Calculated properties

r²SCAN+rVV10 run on SiO₂(101) in the α-cristobalite phase functionalized with Si-H groups at 4.9 nm⁻², reaction Si-H* + BuSH → Si-SBu* + H2 (BuSH = butanethiol), lateral cell area: 1.63 nm² (remark: not checked against measurements) finished: final-state energy with products adsorbed, relative to reactants at infinite separation = -0.78 eV, ΔE_rxn (separated reactants → separated products) = -0.76 eV, byproduct desorption energy, E_des = 0.02 eV
PBE0-D3(BJ)/SMD//B3LYP-D4 run on aqueous reaction in which a water molecule, assisted by HF, cleaves the Si-Cl bond of SiCl₂(OH)-Cl, microsolvated by 3 extra waters, 1 mol/L etchant, associative route (remark: this method missed its lab check; the change with temperature is unreliable) finished: log10 k (Eyring, per bond, k in s⁻¹, 80 °C, 1 M etchant) = 3.7
r²SCAN + transition-state theory run on O-site vacancy in 1:5 In:Ga amorphous oxide (cation atomic ratio), N = 180 atoms, sample 7 (remark: a learned potential made the glass; not checked against measurements) finished: log10 diffusion coefficient (cm²/s) of the defect with charge +2 at T = 100 °C = -21.1, log10 diffusion coefficient (cm²/s) of the defect with charge +2 at T = 200 °C = -17.2, log10 diffusion coefficient (cm²/s) of the defect with charge +2 at T = 300 °C = -14.7, log10 diffusion coefficient (cm²/s) of the defect with charge +2 at T = 400 °C = -12.9
PBEsol on rescaled r²SCAN geometries run on titanium nitride (TiN) [Fm-3m], freestanding 0.64-nm-thick (100)-oriented thin film, 3 layers of atoms, upper face decorated with ordered chlorine adatoms (5.6 nm⁻²), J ∥ [001], T = 300 K (remark: not checked against measurements) finished: ballistic conductance per unit width for a Fermi level shift of -0.2 eV = 6.81 G₀/nm, ballistic conductance per unit width for a Fermi level shift of -0.1 eV = 6.79 G₀/nm, ballistic conductance per unit width for a Fermi level shift of +0.1 eV = 6.92 G₀/nm, ballistic conductance per unit width for a Fermi level shift of +0.2 eV = 7.59 G₀/nm
r²SCAN+rVV10 run on unsupported (001) nanosheet of 6 cation layers taken from the θ polymorph of Al₂O₃ (C2/m), orientation referred to a 11.8 Å × 2.9 Å × 5.6 Å cell, 2×1 periodic cell, after adsorption of 2 HCl per 34 Å² on each face (remark: the same calculation in HSE06 missed its lab check; sensitive to the arrangement of H; the k-mesh can miss a band edge) finished: ionization energy (IE) from the bulk VBM to the mean vacuum level of the two faces = 8.28 eV
DD-r²SCAN run on wurtzite aluminum nitride, Ni on the Al site (Ni_Al), spin state with total moment 3 μB for defect charge 0 and 2 μB for defect charge -1 (remark: such values missed their lab check) finished: structural relaxation energy of the q = 0 state from the atomic positions of the q = -1 state = 0.72 eV, Huang–Rhys factor S for relaxation in charge state 0 from the geometry of charge state -1 = 8.6, effective phonon energy at charge 0, 0/-1 configuration coordinate = 76 meV, structural relaxation energy of the q = -1 state from the atomic positions of the q = 0 state = 0.74 eV, Huang–Rhys factor S for relaxation in charge state -1 from the geometry of charge state 0 = 9.1, effective phonon energy at charge -1, 0/-1 configuration coordinate = 74 meV
DFT (r2SCAN) run on diamond cubic Si [Fd-3m], C on Si's site next to N on Si's site, charge 0, C3v symmetry, local vibrational mode: the highest of 2, 2-fold degenerate finished: harmonic frequency = 733 cm⁻¹, harmonic vibrational frequency (64-site supercell, single k-point) = 731 cm⁻¹, harmonic wavenumber ν̃ with the defect's carbon-12 atom replaced by carbon-13 = 710 cm⁻¹
r²SCAN-D4/SMD//B3LYP-D4 run on aqueous cleavage of the Si-Si bond of SiH(OSiH3)(SiH3)-SiH3 (a cluster model of silicon's native oxide) by HF, microsolvated by 3 extra waters, 1 mol/L etchant, associative route (remark: this method missed its lab check) finished: free energy of the pre-reaction complex with respect to the isolated reactants at 25 °C = 30.1 kJ/mol, G(TS1) − ΣG(isolated reactants) at 25 °C (Si–F bond formation and 2 H transfers) = 48.2 kJ/mol, Gibbs energy of the addition intermediate at 25 °C measured from the isolated reactants = 44.5 kJ/mol, free energy of the second transition state (Si–Si bond breaking, 2 hydrogen transfers) with respect to the isolated reactants at 25 °C = 84.0 kJ/mol, relative free energy of the product complex (PC) at 25 °C, with the sum of the isolated reactants set to zero = -66.4 kJ/mol
DFT (r2SCAN) run on excess Ru atom in non-crystalline HfAl₂O₅, charge +4 e, most stable site in each amorphous cell, cell-averaged (remark: a learned potential made the glass) finished: Bader charge on the Ru atom = 1.73 e, total magnetic moment = 2 μB
LAK ΔSCF on r²SCAN geometries run on amorphous InGaZnO4 (cooled at 270 K/ps), O atom (neighbours Ga at 1.98 Å (which has 5 O), In at 2.07 Å (4 O), In at 2.08 Å (5 O); 3.18 Å from the defect) at an O vacancy (charge +2; the missing O was bonded to 2 In, 1 Ga and 1 Zn; nearest metals In at 2.3 Å, Zn at 2.5 Å, In at 3.0 Å, Ga at 3.3 Å and Ga at 3.4 Å) (remark: not checked against measurements; a learned potential made the glass; includes a lasting rearrangement of the glass; without the cell's charged background, about 0.2 eV higher per unit of positive charge) finished: O 1s core-level binding energy shift relative to the O average in the defect-free film = -0.02 eV
RPBE//rev-vdW-DF2 run on F atom adsorbed on Ir(111) at a C precoverage of 3.9 nm⁻², simulation cell of 1.03 nm² in the surface plane (remark: the same calculation in rev-vdW-DF2 missed its lab check on clean surfaces; the search may have missed a lower arrangement of the layer) finished: energy of adsorption (negative = exothermic) = -3.09 eV, coverage-induced change in adsorption energy from the clean surface (positive if weaker) = 0.09 eV
r²SCAN+rVV10 run on α-PbO2-type TiO2 with 2 Sc for Ti and 1 W for Ti in 8 formula units, lowest arrangement found, stress-free, space group P1 (remark: not checked against measurements; the α-PbO2-type cell's phonons weren't tested) finished: shortest lattice parameter = 4.633 angstrom, length of the second-longest cell vector = 4.970 angstrom, lattice constant along the longest crystallographic axis = 5.558 angstrom, volume per formula unit = 31.99 Å3, largest displacement magnitude u_max from ideal positions = 0.25 angstrom
rev-vdW-DF2 run on SiF₂N(CH₃)₂ on Si-terminated tetragonal WSi₂(112) finished: net QTAIM charge on the adsorbate = -0.46 e, Δφ on adsorption at 1.24 nm² per adsorbate = -0.50 eV, wavenumber of the stiffest harmonic adsorbate mode = 3042 cm⁻¹
optB88-vdW on rev-vdW-DF2 geometries run on adsorbate-free Cu(111) surface, ordered monolayer of the phosphonic acid C6H2F5O3P (R-PO(OH)2 → RPO3H* + ½ H2, R = pentafluorophenyl), 3.64 molecules/nm², 2 per cell (remark: not checked against measurements) finished: grafting energy per molecule from the vapour onto the ungrafted surface (favourable when negative) = -2.00 eV
ωB97M-V//ωB97X-D3(BJ) run on gaseous CH3NCH (remark: not checked against measurements) finished: adiabatic electron affinity (EA_a) = 0.57 eV
RPBE//rev-vdW-DF2 run on BH₂OC(CH₃)(CHC(CH₃)(O)) adsorbed on the Ru(10-11) surface (remark: the same calculation in rev-vdW-DF2 missed its lab check; some starts fell apart, so it may be short-lived) finished: energy of adsorption (negative = exothermic) = -0.85 eV, E_form using BH₃, H₂O, CH₄ and H₂ gases as references = 3.79 eV